Calculated properties

Within transition-state theory on HSE06-D3(BJ)//r²SCAN+rVV10, bis(ethylcyclopentadienyl)ruthenium adsorbed on a full inhibitor layer of 1,3-dimethylimidazol-2-ylidene (bound by IMe + H* → C5H9N2*; 0.7 per nm²) on amorphous SiO<sub>2</sub> with a methylated surface, used as a model of SiOCH, having 2.8 Si-CH<sub>3</sub> and 1.4 OH per square nanometer (10 Pa gas pressure, 1.45 nm² cell) (remark: not checked against measurements; one patch of a glass that a learned potential made; the slab may have a lower form; with estimated vibrations) is found to have a lg θ<sub>eq</sub> for molecular adsorption at 250 °C, with no reactions considered of -5.7. HfCl4 adsorbed on a full inhibitor layer of (dimethylamino)trimethylsilane (bound by SiMe3(NMe2) + H* → SiC3H9* + C2H7N; 2.8 per nm²) on Cu<sub>2</sub>O(100) with 5.6 bridging OH/nm² (model of native copper oxide) (10 Pa gas pressure, 1.43 nm² cell) was studied in transition-state theory on r²SCAN+rVV10 (remark: not checked against measurements; with estimated vibrations), where its lg θ<sub>eq</sub> for molecular adsorption at 250 °C, with no reactions considered equals -10.1. Hf(NO3)4 adsorbed on a full inhibitor layer of butanethiol (bound by BuSH → C4H9* + S* + ½ H2; 2.7 per nm²) on clean tungsten (110) surface (10 Pa gas pressure, 1.48 nm² cell) was studied in transition-state theory on rev-vdW-DF2//r²SCAN+rVV10 (remark: not checked against measurements; its electronic state is in doubt; the adsorbed precursor is ionized, so this holds only at about one per cell; with estimated vibrations), where its lg θ<sub>eq</sub> for molecular adsorption at 250 °C, with no reactions considered equals -6.1. Tetrakis(dimethylamido)hafnium adsorbed on a full inhibitor layer of 1,3-dimethylimidazol-2-ylidene (bound by IMe → C5H7N2* + ½ H2; 3.4 per nm²) on clean copper (111) surface (10 Pa gas pressure, 1.48 nm² cell) was studied in transition-state theory on r²SCAN+rVV10 (remark: not checked against measurements; with estimated vibrations), where its lg θ<sub>eq</sub> for molecular adsorption at 250 °C, with no reactions considered equals -8.7. (benzene)(1,3-cyclohexadiene)ruthenium adsorbed on amorphous MoO<sub>3</sub> with an OH density of 4.1 nm⁻², as a model of native Mo oxide (10 Pa gas pressure, 1.46 nm² cell) was studied in transition-state theory on r²SCAN+rVV10 (remark: not checked against measurements; one patch of a glass that a learned potential made), where its lg θ<sub>eq</sub> for molecular adsorption at 250 °C, with no reactions considered equals 0.0. Bis(ethylcyclopentadienyl)ruthenium adsorbed on a full inhibitor layer of butanethiol (bound by BuSH + OH* → C4H9S* + H2O; 3.1 per nm²) on a-Ta<sub>2</sub>O<sub>5</sub> with an OH site density of 4.7 sites/nm² (10 Pa gas pressure, 1.27 nm² cell) was studied in transition-state theory on optB88-vdW//r²SCAN+rVV10 (remark: not checked against measurements; one patch of a glass that a learned potential made; the slab has a lower form; with estimated vibrations), where its lg θ<sub>eq</sub> for molecular adsorption at 250 °C, with no reactions considered equals -4.9. Within transition-state theory on optB88-vdW//r²SCAN+rVV10, H2O adsorbed on a full inhibitor layer of acetylacetone (enol) (bound by Hacac + NH2* → C5H7O2* + NH3; 3.4 per nm²) on amorphous Si<sub>3</sub>N<sub>4</sub> with 4.3 NH<sub>2</sub> and 4.3 NH per 100 Å² of surface (10 Pa gas pressure, 1.16 nm² cell) (remark: r2SCAN+rVV10 missed its lab check on layers' densities and losses; one patch of a glass that a learned potential made; the slab has a lower form) is found to have a lg θ<sub>eq</sub> for molecular adsorption at 250 °C, with no reactions considered of -8.0. MoCl5 adsorbed on a full inhibitor layer of HCOOH (bound by HCOOH → CHO2* + ½ H2; 5.6 per nm²) on clean (100) surface of TiN (10 Pa gas pressure, 1.78 nm² cell) was studied in transition-state theory on r²SCAN+rVV10 (remark: not checked against measurements; each molecule is taken to wait as the bound ion; the adsorbed precursor is ionized, so this holds only at about one per cell; with estimated vibrations), where its lg θ<sub>eq</sub> for molecular adsorption at 400 °C, with no reactions considered equals -2.1. MoCl5 adsorbed on a full inhibitor layer of phenol (bound by phenol → C6H5O* + ½ H2; 2.6 per nm²), less one molecule per cell, on clean molybdenum (110) surface (10 Pa gas pressure, 1.54 nm² cell) was studied in transition-state theory on optB88-vdW//r²SCAN+rVV10 (remark: not checked against measurements; with estimated vibrations), where its lg θ<sub>eq</sub> for molecular adsorption at 400 °C, with no reactions considered equals 0.0. Methoxo(methyl)bis(methylcyclopentadienyl)hafnium adsorbed on a full inhibitor layer of (dimethylamino)trimethylsilane (bound by SiMe3(NMe2) → SiC5H14N* + ½ H2; 1.9 per nm²) on clean ruthenium (0001) surface (10 Pa gas pressure, 1.57 nm² cell) was studied in transition-state theory on rev-vdW-DF2//r²SCAN+rVV10 (remark: not checked against measurements; with estimated vibrations), where its lg θ<sub>eq</sub> for molecular adsorption at 250 °C, with no reactions considered equals -10.3. Dichlorobis(cyclopentadienyl)hafnium adsorbed on a-Al<sub>2</sub>O<sub>3</sub> with an OH site density of 7.2 sites/nm² (10 Pa gas pressure, 1.11 nm² cell) was studied in transition-state theory on optB88-vdW//r²SCAN+rVV10 (remark: not checked against measurements; one patch of a glass that a learned potential made; the slab has a lower form), where its lg θ<sub>eq</sub> for molecular adsorption at 250 °C, with no reactions considered equals -1.2. Tetrakis(dimethylamido)hafnium adsorbed on clean CoSi<sub>2</sub>(111) surface with Si-Co-Si trilayer termination (10 Pa gas pressure, 1.10 nm² cell) was studied in transition-state theory on optB88-vdW//r²SCAN+rVV10 (remark: not checked against measurements), where its lg θ<sub>eq</sub> for molecular adsorption at 250 °C, with no reactions considered equals 0.0. Within transition-state theory on ωB97M-V//r²SCAN+rVV10, (cyclopentadienyl)tris(dimethylamido)hafnium adsorbed on a full inhibitor layer of ethanethiol (bound by EtSH + OH* → C2H5S* + H2O; 3.3 per nm²), less one molecule per cell, on a-HfO<sub>2</sub> with an OH site density of 6.7 sites/nm² (10 Pa gas pressure, 1.19 nm² cell) (remark: not checked against measurements; one patch of a glass that a learned potential made; with estimated vibrations) is found to have a lg θ<sub>eq</sub> for molecular adsorption at 250 °C, with no reactions considered of -2.6. Bis(cyclopentadienyl)cobalt adsorbed on clean cobalt (0001) surface (10 Pa gas pressure, 0.84 nm² cell) was studied in transition-state theory on optB88-vdW//r²SCAN+rVV10 (remark: not checked against measurements; crowded by its periodic images; the adsorbed molecule has a nearly broken bond), where its lg θ<sub>eq</sub> for molecular adsorption at 250 °C, with no reactions considered equals -0.5. H2 adsorbed on a full inhibitor layer of acetylacetone (enol) (bound by Hacac + OH* → C5H7O2* + H2O; 3.0 per nm²) on hydroxylated monoclinic ZrO<sub>2</sub>(-111) with 4.5 bridging OH nm⁻² (10 Pa gas pressure, 1.33 nm² cell) was studied in transition-state theory on ωB97M-V//r²SCAN+rVV10 (remark: r2SCAN+rVV10 missed its lab check on layers' densities and losses), where its lg θ<sub>eq</sub> for molecular adsorption at 250 °C, with no reactions considered equals -8.5. Within transition-state theory on rev-vdW-DF2//r²SCAN+rVV10, HfCl4 adsorbed on a full inhibitor layer of acetylacetone (enol) (bound by Hacac → C5H7O2* + ½ H2; 2.4 per nm²), less one molecule per cell, on clean platinum (111) surface (10 Pa gas pressure, 1.67 nm² cell) (remark: not checked against measurements; with estimated vibrations) is found to have a lg θ<sub>eq</sub> for molecular adsorption at 250 °C, with no reactions considered of 0.0.